Computed values

Q: What does PET-OMat-S (machine-learned potential) give for Cl1 La1 S1 in P4/nmm?
A: The formation energy from the elements is -2.3 eV/atom.

Task: estimate the r²SCAN result for Ag1 Al1 Cl3 I1 in P1.
Answer: conduction-band effective mass 0.44 m0

Task: estimate the HSE06 result for Ba2Sr2Pt2AuZn in P-6m2 (2 + 2 superlattice) (remark: doubtful: it includes the strain energy of another functional's geometry).
Answer: formation energy from the elements -0.6 eV/atom

Task: estimate the PBEsol result for Cl2 Cr1 F1 In1 in P4/mmm.
Answer: magnetization M 0.8 μB per atom